Simulation summary

amorphous oxide of In and Ga in the atomic ratio 1:1, O atom (bonded to 3 In and 1 Ga; 3.01 Å from the defect) at an O vacancy holding one H (charge +1; as H on metal; the missing O was bonded to 1 In and 2 Ga; nearest metals Ga at 1.7 Å, In at 2.2 Å, Ga at 2.8 Å, In at 3.4 Å and Ga at 3.6 Å)
functional: r2SCAN
remark: not checked against measurements; a learned potential made the glass; includes a lasting rearrangement of the glass; without the cell's charged background, about 0.2 eV higher per unit of positive charge; with the core hole its sign may differ
O 1s BE shift (initial state only) vs. mean O BE of the defect-free film: 0.46 eV
defect-induced initial-state shift in the O 1s binding energy of the same atom: -0.35 eV

a C dangling bond (backed by three Si) near the interface of SiO2 on the polar faces of 4H-SiC (model 3), 0.7 Å into the 4H-SiC from interface 2, the C face, (000-1), of 4H-SiC against SiO2, total charge 0, reaction: C• + H2 → C-H + H
functional: r2SCAN+rVV10 + transition-state theory with a kT/h prefactor
remark: one path at one site in one model; the same calculation in HSE06 missed its lab check
log10(k_forward [s⁻¹]), ZPE included, at 125 °C: 10.6
log10(k_forward [s⁻¹]), ZPE included, at 400 °C: 11.8

alpha-quartz SiO₂, C_O–C_O center, charge -1, spin 1/2, about C1 symmetry, nucleus: Si with 3 O at 1.62 to 1.64 Å and 1 C at 1.80 Å, 1.8 Å from the atom with the most spin
functional: PBEsol on HSE06 geometries
remark: the isotropic part lacks core polarization
²⁹Si Fermi contact term: 11.2 MHz
b(²⁹Si) (A∥ = a + 2b): -2.50 MHz

electron attachment to an isolated AlH₂(NH₂) molecule with dissociation into neutral AlH₂ and the NH₂⁻ anion
functional: B2GP-PLYP-D3(BJ)//ωB97X-D3(BJ)
remark: not checked against measurements
thermodynamic threshold (T = 0 K): 3.98 eV

H-covered Si(001)-2×1, band of the Ge-H stretch of GeH bonded to three Si (one mode per cell) at the reacting site before the step BH3(g) + H* → BH2* + H2(g) (at a surface Ge atom next to Si), 2.4 nm² cell
functional: rev-vdW-DF2
mean bond distance of the stretching bonds: 1.553 Å

lutetium-doped wurtzite AlN (8.33% of cation sites), film orientation (0001), -1% biaxial strain, Al₄₄Lu₄N₄₈ simulation cell, one quasi-random structure
functional: LDA
remark: the same calculation in r2SCAN+rVV10 missed its lab check
ε∞,⊥: 4.70
out-of-plane optical dielectric constant (parallel to c): 4.93

hydroxylated monoclinic HfO₂ (1̄11) facet with 2.3 terminal OH and 2.3 μ-OH groups per nm², Ru atom (bonded to 10 C) of intact adsorbed (2,4-dimethylpentadienyl)(ethylcyclopentadienyl)ruthenium, adsorption density 0.76 nm⁻²
functional: r2SCAN ΔSCF on r2SCAN+rVV10 geometries
remark: not checked against measurements; less sure for a transition metal in a compound
core-level Ru 3d5/2 binding-energy shift (relative to Ru bonded to 10 C in gaseous Ru(EtCp)(dmpd)): 0.01 eV
initial-state part of the Ru 3d5/2 shift (relative to Ru bonded to 10 C in gaseous Ru(EtCp)(dmpd)): 0.86 eV
final-state (screening) part of the Ru 3d5/2 shift (relative to Ru bonded to 10 C in gaseous Ru(EtCp)(dmpd)): -0.85 eV

hydrogen interstitial near the interface between orthorhombic Hf₀.₅Zr₀.₅O₂(100) and amorphous SiO₂, 4.0 Å into the orthorhombic Hf0.5Zr0.5O2 from interface 2, bonded to 1 O at charge +1, bonded to 2 Hf + 1 Zr at charge -1
functional: TASK
remark: one site in one model; the same calculation in HSE06 missed its lab check
ε(+1/-1) above the valence band of orthorhombic-phase Hf₀.₅Zr₀.₅O₂: 3.54 eV